Calculated properties

Sm₂Mn₃Cu₉P₇ (P6̄, no. 174) | r²SCAN | modulus of rigidity (G) 59.4 GPa | elastic modulus (E) 152 GPa | Poisson's ratio (μ) 0.28 | density 6.91 g/cm³ | bulk modulus 118 GPa | universal anisotropy 0.06
GdCrB₄ (Pbam, no. 55) | r²SCAN | modulus of rigidity (G) 206 GPa | elastic modulus (E) 460 GPa | Poisson's ratio (μ) 0.11 | density 6.98 g/cm³ | bulk modulus 198 GPa | universal anisotropy 0.08